{"compound": "chromium tantalate (CrTaO4)", "space_group": "P2/c", "method": "r²SCAN+U", "calculated density [g/cm3]": 7.69, "formation energy ΔE_cp relative to the most competing phases [meV/atom]": -26}
{"compound": "TiAgS2", "space_group": "P6_3/mmc", "method": "DFT-PBEsol", "calculated density [g/cm3]": 4.99, "formation energy ΔE_cp relative to the most competing phases [meV/atom]": 61, "total density of states (TDOS) at E_F [per eV per atom]": 0.39}
{"compound": "CdI", "space_group": "R3m", "method": "r²SCAN+rVV10", "calculated density [g/cm3]": 5.38, "formation energy ΔE_cp relative to the most competing phases [meV/atom]": 54, "atomization energy per atom [eV/atom]": 1.87}
{"compound": "PdNiZnO4", "space_group": "P2/m", "method": "r²SCAN+U", "calculated density [g/cm3]": 6.39}